Relaxed structures from a DFT study of Fe on Al's site at the threading mixed (a+c) dislocation in AlN (P63mc)

They can include metastable forms and reference structures, such as a clean host or a free molecule. Learned potentials proposed many of the starting structures, and made any amorphous part.

The defect in the dipole's cell (Al335FeN336, net moment 5 μB), relaxed in r2SCAN:
672
Lattice="18.421 -18.8895 1.8583 18.7425 18.8895 -2.6399 0 0 9.9566" pbc="T T T"
N 22.889 11.658 -1.551
N 16.702 11.747 -1.48
Al 27.488 7.236 -1.397
N 19.826 11.7 -1.434
N 15.289 14.512 -1.382
Al 25.936 9.855 -1.267
N 18.456 14.422 -1.262
N 21.546 14.378 -1.291
Al 24.433 7.211 -1.074
Al 13.5 9.947 -1.149
Al 26.066 4.582 -1.031
Al 15.112 7.206 -0.998
Al 22.872 9.874 -1.002
Al 24.457 12.521 -1.023
N 20.375 17.099 -0.989
N 17.29 17.155 -0.987
Al 18.259 7.217 -0.884
Al 21.366 7.204 -0.909
Al 16.653 9.925 -0.946
Al 19.784 9.898 -0.896
Al 15.135 12.663 -0.944
Al 27.881 2.033 -0.764
Al 16.836 4.516 -0.795
Al 19.958 4.52 -0.765
Al 23.036 4.521 -0.835
Al 18.294 12.603 -0.805
Al 21.4 12.572 -0.83
Al 34.477 0.988 -0.668
Al 31.388 1.268 -0.698
Al 24.843 1.851 -0.664
Al 18.682 1.819 -0.572
Al 21.769 1.82 -0.594
Al 16.942 15.336 -0.619
Al 20.057 15.285 -0.589
Al 29.575 -0.49 -0.532
Al 23.592 -0.879 -0.371
Al 26.663 -0.803 -0.379
Al 18.89 18.011 -0.291
N 31.843 4.669 -0.219
Al 25.462 -3.564 -0.096
Al 9.437 0.452 -0.074
Al 33.407 3.713 -0.103
N 30.391 -4.28 -0.015
Al 6.545 0.776 0.049
N 7.097 4.416 -0.016
Al 28.652 -3.459 0.123
Al 3.486 0.866 0.052
Al 27.195 -6.243 0.196
Al 13.18 -3.684 0.238
N 8.84 7.104 0.307
Al 5.43 3.537 0.384
N 28.979 4.633 0.368
N 10.377 4.271 0.482
N 27.441 7.247 0.484
N 10.412 9.922 0.465
Al 30.36 -6.124 0.553
N 8.714 -4.668 0.632
Al 8.62 3.433 0.601
N 25.898 9.879 0.618
Al 11.768 -6.375 0.712
Al 7.199 6.209 0.702
N 11.968 7.119 0.658
N 7.169 -7.277 0.791
Al 30.537 3.835 0.783
N 24.414 7.211 0.812
N 13.522 9.949 0.768
N 32.62 -1.579 0.882
N 26.051 4.559 0.85
Al 29.019 6.397 0.909
N 15.127 7.195 0.915
N 22.849 9.889 0.89
N 24.409 12.559 0.864
Al 10.254 -9.018 0.982
Al 10.271 -3.881 1.001
N 13.68 4.412 0.967
Al 10.366 6.126 1.046
N 18.269 7.21 1.019
N 21.365 7.201 0.987
Al 27.472 9.006 1.048
N 16.663 9.928 0.962
N 19.777 9.906 1.004
N 15.154 12.677 0.966
Al 32.218 -3.405 1.081
N 27.928 1.955 1.121
N 16.856 4.496 1.113
N 19.975 4.506 1.136
N 23.044 4.508 1.058
N 18.283 12.621 1.097
N 21.369 12.597 1.066
Al 8.741 -6.416 1.204
N 5.813 -4.577 1.161
N 34.484 1.035 1.237
N 31.399 1.41 1.202
N 24.869 1.824 1.235
Al 11.941 8.976 1.201
N 29.551 -0.538 1.34
N 12.502 1.609 1.331
N 15.608 1.761 1.319
N 18.705 1.8 1.33
N 21.792 1.802 1.307
Al 25.982 6.347 1.32
N 20.009 15.319 1.311
N 16.904 15.357 1.285
Al 27.617 3.746 1.415
Al 13.558 6.259 1.421
Al 24.407 8.986 1.374
Al 13.519 11.787 1.361
N 7.788 -1.97 1.495
N 20.53 -0.908 1.541
N 23.612 -0.9 1.529
N 26.672 -0.839 1.516
Al 12.163 3.438 1.544
Al 22.927 6.307 1.55
Al 15.077 9.025 1.461
Al 22.906 11.653 1.537
N 4.715 -1.837 1.596
N 11.318 -1.334 1.633
N 14.354 -0.997 1.639
N 17.444 -0.92 1.575
Al 34.252 -0.799 1.581
Al 16.715 6.315 1.6
Al 19.838 6.313 1.638
Al 18.22 9.015 1.581
Al 21.33 8.991 1.554
Al 16.689 11.73 1.589
Al 19.824 11.688 1.645
N 18.845 18.05 1.607
N 22.324 -14.387 1.706
N 19.207 -14.337 1.718
Al 7.376 -3.751 1.725
N 22.353 -3.618 1.744
Al 31.313 -0.504 1.732
Al 15.323 3.582 1.721
Al 24.613 3.633 1.652
Al 15.257 14.461 1.68
N 19.251 -3.615 1.762
N 25.486 -3.592 1.812
N 9.411 0.484 1.789
Al 18.452 3.614 1.781
Al 21.549 3.611 1.76
N 33.401 3.785 1.775
Al 18.434 14.392 1.811
Al 21.533 14.356 1.792
Al 18.827 -17.98 1.928
N 16.15 -14.269 1.874
N 20.936 -11.684 1.871
N 24.084 -11.733 1.932
N 22.555 -9.017 1.939
N 20.946 -6.316 1.883
N 24.073 -6.319 1.925
N 16.179 -3.635 1.87
N 6.554 0.816 1.939
Al 23.374 0.917 1.948
Al 26.468 0.993 1.886
Al 29.549 1.352 1.906
N 17.838 -11.642 1.968
N 19.436 -8.99 1.962
N 17.848 -6.308 1.967
Al 4.383 -3.646 1.972
N 28.672 -3.474 2.02
Al 14.129 0.832 2.013
N 3.504 0.895 1.951
Al 17.2 0.897 1.996
Al 20.285 0.906 1.982
Al 33.031 2.007 2.012
N 16.347 -8.978 2.135
N 25.701 -9.024 2.063
N 27.223 -6.258 2.106
N 13.155 -3.76 2.105
Al 17.274 17.116 2.086
Al 20.352 17.071 2.087
Al 20.731 -15.297 2.205
N 14.764 -11.61 2.25
N 14.782 -6.342 2.19
Al 19.023 -1.803 2.216
Al 22.109 -1.801 2.194
Al 25.2 -1.763 2.207
Al 28.293 -1.633 2.204
Al 11.171 0.521 2.177
Al 17.662 -15.259 2.28
Al 15.95 -1.825 2.288
Al 9.481 -1.486 2.33
Al 6.335 -1.02 2.273
Al 3.23 -0.926 2.324
N 5.454 3.572 2.291
Al 19.376 -12.579 2.446
Al 22.477 -12.616 2.422
Al 20.822 -4.506 2.386
Al 23.944 -4.496 2.411
Al 12.899 -1.97 2.397
Al 20.989 -9.901 2.514
N 13.269 -8.974 2.453
Al 19.411 -7.198 2.53
Al 22.514 -7.209 2.502
N 30.409 -6.129 2.475
Al 17.746 -4.505 2.46
N 8.634 3.436 2.491
Al 16.319 -12.534 2.634
Al 17.906 -9.877 2.62
Al 24.111 -9.928 2.56
Al 25.654 -7.193 2.609
N 11.717 -6.345 2.591
Al 27.122 -4.411 2.56
Al 8.187 1.592 2.646
Al 5.104 1.742 2.649
Al 2.02 1.801 2.647
N 30.429 3.702 2.552
N 7.228 6.227 2.611
N 11.721 -11.597 2.68
Al 16.349 -7.202 2.697
Al 14.722 -4.552 2.658
Al 27.251 -9.943 2.756
N 10.145 -3.665 2.771
Al 31.97 4.62 2.812
N 28.962 6.356 2.788
Al 14.843 -9.855 2.882
N 10.204 -8.996 2.863
Al 28.804 -7.115 2.869
N 27.426 8.978 2.932
Al 13.299 -7.21 3.015
N 32.166 -3.425 2.962
Al 7.101 4.376 3.046
N 10.422 6.127 2.969
Al 13.29 -12.48 3.055
N 8.687 -6.364 3.083
Al 11.705 -4.556 3.106
Al 30.431 -4.294 3.071
N 11.976 8.964 3.118
N 25.931 6.314 3.206
Al 11.788 -9.852 3.272
N 27.532 3.678 3.281
N 13.586 6.244 3.332
N 24.37 8.968 3.263
N 13.544 11.795 3.279
N 12.144 3.449 3.436
N 22.889 6.282 3.445
Al 8.811 7.091 3.367
N 15.094 9.022 3.372
N 21.311 8.984 3.45
N 22.889 11.658 3.427
Al 10.262 -7.248 3.454
N 34.219 -0.769 3.472
N 24.554 3.593 3.544
Al 29.108 4.612 3.482
N 16.711 6.302 3.505
N 19.815 6.296 3.538
N 18.218 9.014 3.485
Al 10.384 9.916 3.527
N 16.702 11.747 3.498
N 19.826 11.699 3.544
N 7.278 -3.667 3.591
N 31.293 -0.516 3.602
N 15.302 3.561 3.628
Al 10.423 4.299 3.568
Al 27.492 7.233 3.582
N 15.288 14.512 3.597
Al 8.832 -4.627 3.749
N 18.419 3.588 3.685
N 21.504 3.58 3.659
Al 11.951 7.129 3.718
Al 25.938 9.854 3.711
N 18.457 14.42 3.716
N 21.547 14.378 3.688
N 18.843 -17.948 3.831
N 23.325 0.879 3.849
N 26.421 0.949 3.788
N 29.508 1.304 3.789
Al 13.5 9.947 3.83
Al 7.217 -7.259 3.889
N 4.317 -3.602 3.865
N 14.102 0.798 3.909
N 17.165 0.864 3.896
N 20.242 0.872 3.883
N 33.022 2.04 3.887
Al 26.069 4.582 3.948
Al 24.434 7.21 3.904
Al 32.627 -1.647 3.953
Al 13.657 4.454 4.028
Al 15.112 7.206 3.98
Al 16.653 9.925 4.033
Al 22.872 9.874 3.977
Al 24.457 12.521 3.955
Al 15.135 12.663 4.034
N 17.292 17.149 3.99
N 20.376 17.098 3.989
N 20.75 -15.27 4.107
N 18.983 -1.836 4.115
N 22.071 -1.834 4.095
N 25.168 -1.802 4.109
N 28.254 -1.693 4.099
N 11.153 0.551 4.052
Al 23.037 4.521 4.144
Al 18.259 7.217 4.094
Al 21.367 7.204 4.07
Al 19.784 9.897 4.082
Al 21.4 12.571 4.148
N 17.674 -15.226 4.174
N 15.909 -1.864 4.184
N 9.424 -1.381 4.233
N 6.277 -0.967 4.176
N 3.177 -0.881 4.224
Al 27.881 2.029 4.215
Al 16.836 4.516 4.184
Al 19.959 4.52 4.214
Al 18.295 12.602 4.173
N 19.378 -12.558 4.342
N 22.491 -12.593 4.325
Al 5.827 -4.599 4.258
N 20.793 -4.528 4.286
N 23.928 -4.518 4.318
N 12.88 -2.024 4.277
Al 34.481 0.974 4.312
Al 31.38 1.27 4.267
Al 24.843 1.851 4.314
N 20.984 -9.892 4.413
N 19.387 -7.205 4.426
N 22.506 -7.216 4.406
N 17.705 -4.532 4.353
Al 29.573 -0.495 4.446
Al 12.503 1.674 4.401
Al 15.592 1.792 4.393
Al 18.682 1.819 4.406
Al 21.768 1.82 4.384
Al 16.943 15.333 4.359
Al 20.057 15.285 4.389
N 16.308 -12.504 4.519
N 17.886 -9.867 4.512
N 24.122 -9.922 4.468
N 25.664 -7.205 4.522
N 14.661 -4.587 4.542
N 27.121 -4.445 4.476
N 8.136 1.655 4.538
N 1.977 1.843 4.547
N 5.063 1.788 4.549
Al 17.359 -17.035 4.556
N 16.307 -7.212 4.586
Al 7.735 -2.044 4.593
Al 20.509 -0.89 4.618
Al 23.592 -0.879 4.607
Al 26.662 -0.804 4.6
N 27.279 -9.953 4.673
Al 4.685 -1.87 4.674
Al 11.288 -1.215 4.728
Al 14.34 -0.955 4.714
Al 17.427 -0.895 4.652
N 31.902 4.678 4.68
Al 18.889 18.01 4.687
Al 19.249 -14.37 4.799
Al 22.347 -14.416 4.78
N 14.807 -9.856 4.768
N 28.836 -7.133 4.788
Al 19.238 -3.596 4.841
Al 22.333 -3.6 4.818
Al 33.444 3.696 4.838
N 13.257 -12.487 4.93
Al 20.952 -11.697 4.949
N 13.243 -7.236 4.899
Al 25.462 -3.565 4.882
Al 9.437 0.452 4.904
Al 16.225 -14.303 4.961
Al 24.079 -11.746 5.001
Al 19.448 -8.987 5.043
Al 22.55 -9.015 5.014
Al 20.939 -6.303 4.961
Al 24.055 -6.304 4.998
N 11.621 -4.636 4.975
N 30.391 -4.28 4.964
Al 16.178 -3.609 4.954
Al 6.545 0.776 5.027
Al 3.486 0.866 5.031
N 7.098 4.416 4.962
Al 17.877 -11.656 5.055
Al 25.68 -9.024 5.131
Al 17.855 -6.294 5.05
Al 28.65 -3.461 5.101
N 11.742 -9.875 5.153
Al 16.376 -8.975 5.222
Al 27.195 -6.243 5.174
Al 13.18 -3.684 5.216
Al 14.833 -11.623 5.343
N 10.205 -7.28 5.334
Al 14.803 -6.321 5.284
N 29.03 4.617 5.348
N 8.841 7.104 5.285
Al 5.432 3.537 5.362
N 10.412 9.922 5.443
Al 13.315 -8.986 5.548
Al 30.36 -6.124 5.531
N 10.377 4.272 5.461
N 27.451 7.24 5.462
N 8.714 -4.669 5.611
Al 8.621 3.434 5.58
N 11.969 7.119 5.636
N 25.901 9.877 5.596
Al 11.769 -6.376 5.691
Al 30.618 3.842 5.743
Al 7.2 6.209 5.68
N 13.523 9.95 5.747
Al 11.788 -11.622 5.776
N 7.169 -7.278 5.77
N 26.066 4.557 5.828
N 24.418 7.209 5.791
N 24.41 12.558 5.842
N 32.621 -1.576 5.862
N 13.68 4.412 5.946
Al 29.034 6.388 5.88
N 15.128 7.195 5.893
N 16.663 9.928 5.94
N 22.85 9.888 5.869
N 15.154 12.677 5.944
Al 10.257 -9.021 5.961
Al 10.271 -3.882 5.979
N 23.049 4.508 6.036
Al 10.366 6.126 6.024
N 18.269 7.21 5.998
N 21.367 7.201 5.965
Al 27.476 9.001 6.024
N 19.778 9.906 5.982
N 21.369 12.596 6.044
N 5.813 -4.577 6.14
Al 32.217 -3.404 6.059
N 27.924 1.95 6.098
N 16.857 4.496 6.092
N 19.977 4.506 6.114
N 18.283 12.622 6.076
Al 8.742 -6.418 6.182
N 34.49 1.014 6.217
N 31.386 1.44 6.171
N 24.868 1.823 6.213
Al 11.941 8.976 6.179
N 29.553 -0.537 6.319
N 12.502 1.61 6.309
N 15.608 1.762 6.297
N 18.705 1.8 6.308
N 21.792 1.802 6.285
Al 25.988 6.345 6.298
Al 13.519 11.787 6.34
N 20.009 15.319 6.29
N 16.903 15.359 6.264
Al 27.64 3.745 6.386
Al 13.558 6.259 6.4
Al 15.077 9.025 6.439
Al 24.409 8.984 6.352
N 17.318 -16.996 6.455
N 7.788 -1.971 6.473
N 20.53 -0.908 6.519
N 23.612 -0.9 6.507
N 26.672 -0.838 6.495
Al 12.163 3.438 6.522
Al 22.93 6.306 6.528
Al 21.331 8.991 6.532
Al 22.906 11.653 6.515
N 4.715 -1.837 6.575
N 11.318 -1.334 6.612
N 14.354 -0.997 6.617
N 17.444 -0.92 6.553
Al 34.255 -0.809 6.564
Al 24.621 3.634 6.629
Al 16.715 6.316 6.578
Al 19.839 6.313 6.616
Al 18.22 9.015 6.559
Al 16.689 11.73 6.568
Al 19.824 11.689 6.623
N 18.845 18.05 6.585
N 22.327 -14.386 6.684
N 19.215 -14.336 6.694
Al 7.376 -3.752 6.703
N 19.251 -3.614 6.74
N 22.353 -3.618 6.723
Al 31.315 -0.497 6.707
Al 15.324 3.582 6.7
Al 21.552 3.612 6.738
N 33.466 3.737 6.684
Al 15.257 14.462 6.658
N 16.175 -14.26 6.838
N 20.939 -11.683 6.849
N 16.179 -3.635 6.848
N 25.486 -3.592 6.79
N 9.411 0.484 6.767
Al 18.453 3.614 6.759
Al 18.433 14.394 6.79
Al 21.533 14.356 6.77
Al 18.829 -17.98 6.908
N 24.085 -11.733 6.91
N 17.843 -11.641 6.947
N 19.437 -8.988 6.94
N 22.556 -9.017 6.918
N 17.849 -6.307 6.945
N 20.947 -6.315 6.861
N 24.073 -6.319 6.903
N 6.554 0.816 6.917
N 3.504 0.895 6.929
Al 23.373 0.918 6.926
Al 26.466 0.994 6.865
Al 29.542 1.35 6.876
N 25.701 -9.024 7.042
Al 4.383 -3.646 6.951
N 28.672 -3.473 6.999
Al 14.129 0.833 6.991
Al 17.2 0.897 6.975
Al 20.285 0.906 6.961
Al 33.04 2 6.978
N 16.349 -8.976 7.112
N 27.224 -6.258 7.084
N 13.155 -3.76 7.083
Al 17.273 17.12 7.067
Al 20.351 17.072 7.065
Al 20.735 -15.297 7.183
N 14.779 -11.602 7.225
N 14.782 -6.342 7.168
Al 19.023 -1.802 7.194
Al 22.109 -1.8 7.172
Al 25.2 -1.763 7.185
Al 28.293 -1.633 7.181
Al 11.171 0.521 7.155
Al 17.673 -15.256 7.26
Al 15.95 -1.825 7.266
Al 9.481 -1.486 7.309
Al 6.335 -1.02 7.252
Al 3.23 -0.926 7.302
N 5.455 3.572 7.269
Al 19.38 -12.579 7.424
Al 22.479 -12.616 7.401
N 13.271 -8.975 7.433
Al 17.747 -4.505 7.438
Al 20.823 -4.506 7.364
Al 23.944 -4.496 7.389
Al 12.899 -1.97 7.376
Al 20.99 -9.9 7.492
Al 24.111 -9.928 7.538
Al 19.412 -7.197 7.508
Al 22.514 -7.209 7.48
N 30.409 -6.129 7.453
Al 27.122 -4.411 7.538
N 8.635 3.436 7.469
N 30.399 3.699 7.528
Al 16.327 -12.535 7.614
N 11.728 -11.599 7.649
Al 17.907 -9.876 7.597
Al 25.654 -7.192 7.587
N 11.717 -6.346 7.57
Al 14.722 -4.552 7.636
Al 8.187 1.592 7.625
Al 5.104 1.742 7.627
Al 2.019 1.802 7.625
N 7.228 6.227 7.59
Al 27.251 -9.943 7.734
Al 16.35 -7.201 7.675
N 10.145 -3.665 7.75
N 10.208 -8.999 7.841
Al 28.804 -7.115 7.848
Fe 32.006 4.593 7.802
N 28.96 6.359 7.763
Al 14.847 -9.853 7.863
N 32.165 -3.423 7.94
N 10.422 6.127 7.947
N 27.424 8.98 7.909
Al 13.305 -12.482 8.013
Al 13.299 -7.21 7.993
Al 30.43 -4.294 8.049
Al 7.101 4.376 8.025
N 8.688 -6.365 8.061
Al 11.705 -4.557 8.084
N 11.976 8.964 8.096
N 25.93 6.314 8.185
N 24.37 8.968 8.241
Al 11.792 -9.859 8.252
N 27.526 3.676 8.252
N 13.586 6.244 8.31
Al 8.811 7.091 8.345
N 15.094 9.022 8.35
N 13.545 11.795 8.257
Al 10.263 -7.251 8.432
N 12.144 3.449 8.414
N 22.889 6.282 8.423
N 21.311 8.984 8.428
N 34.217 -0.764 8.456
N 24.553 3.592 8.521
Al 10.423 4.298 8.546
Al 29.086 4.631 8.469
N 16.711 6.302 8.484
N 19.815 6.296 8.516
N 18.218 9.014 8.463
Al 10.384 9.916 8.505
N 7.279 -3.668 8.569
N 31.296 -0.508 8.576
N 15.302 3.561 8.606
N 21.504 3.58 8.637
Al 8.832 -4.628 8.727
N 18.419 3.588 8.663
Al 11.951 7.129 8.696
N 18.844 -17.949 8.809
N 4.318 -3.602 8.843
N 23.326 0.879 8.828
N 26.423 0.95 8.767
N 29.517 1.32 8.766
Al 7.218 -7.261 8.866
Al 32.624 -1.646 8.932
N 14.102 0.798 8.887
N 17.165 0.864 8.874
N 20.242 0.872 8.862
N 33.015 2.06 8.865
N 11.153 0.552 9.031
Al 13.657 4.454 9.006
N 20.754 -15.27 9.086
N 18.983 -1.835 9.094
N 22.071 -1.834 9.073
N 25.168 -1.802 9.087
N 28.256 -1.688 9.075
N 17.686 -15.225 9.154
Al 5.827 -4.599 9.236
N 15.91 -1.863 9.162
N 9.424 -1.382 9.211
N 6.277 -0.967 9.154
N 3.177 -0.881 9.203
N 19.379 -12.558 9.321
N 22.491 -12.593 9.304
N 17.705 -4.532 9.332
N 20.793 -4.527 9.264
N 23.928 -4.518 9.297
N 12.88 -2.024 9.255
N 20.985 -9.891 9.392
N 24.122 -9.922 9.446
N 19.387 -7.205 9.404
N 22.506 -7.216 9.384
Al 12.503 1.674 9.379
Al 15.592 1.792 9.371
Al 17.357 -17.035 9.53
N 16.307 -12.51 9.501
N 17.886 -9.868 9.49
N 25.664 -7.204 9.5
N 14.661 -4.587 9.52
N 27.122 -4.443 9.455
N 8.136 1.655 9.516
N 1.976 1.844 9.525
N 5.063 1.788 9.527
N 16.308 -7.211 9.564
Al 7.735 -2.045 9.571
Al 17.427 -0.895 9.63
Al 20.51 -0.89 9.596
N 27.279 -9.952 9.651
N 14.811 -9.852 9.749
Al 4.685 -1.87 9.652
Al 11.288 -1.214 9.706
Al 14.341 -0.955 9.692
Al 19.253 -14.37 9.778
Al 22.348 -14.416 9.758
N 28.837 -7.133 9.766
Al 19.238 -3.596 9.819
Al 22.333 -3.6 9.796
Al 16.225 -14.31 9.942
N 13.244 -12.438 9.881
Al 20.952 -11.697 9.927
N 13.242 -7.235 9.877
Al 20.939 -6.303 9.939
Al 16.178 -3.609 9.933
Al 17.876 -11.657 10.033
Al 24.08 -11.746 9.979
Al 19.448 -8.987 10.021
Al 22.55 -9.014 9.992
Al 17.855 -6.293 10.029
Al 24.055 -6.304 9.976
N 11.621 -4.635 9.953
N 11.737 -9.87 10.134
Al 25.681 -9.023 10.109
Al 16.378 -8.973 10.202
Al 14.832 -11.622 10.32
N 10.203 -7.277 10.312
Al 14.804 -6.321 10.262
Al 13.314 -8.986 10.525
Al 11.785 -11.618 10.757
N 17.317 -16.995 11.429
